Calculated properties

- MoTlOF2 (space group P4/mmm), Pmmm order: BLYP (remark: doubtful: it includes the strain energy of another functional's geometry) energy relative to the P4/mmm order -0.022 meV/atom